Computed values

| formula | case | theory | remark | O-Mo bond length (min) [Å] | max. O-Mo bond distance [Å] | surface–adsorbate O–Mo bond length [Å] |
|---|---|---|---|---|---|---|
| Mo(110) with one threefold-site O atom per two top-layer Mo atoms (2×1 periodicity) | surface O atom (bonded to 3 Mo, and to Mo of the adsorbate; 0.1 Å above the adsorbate-free surface's top heavy atom) beside intact adsorbed MoOCl4, coverage 0.89 per nm² | r2SCAN+rVV10 | partly dissociated, with a bond stretched by over 18%; at best metastable, as a reacted form is lower | 2.07 | 2.11 | 2.31 |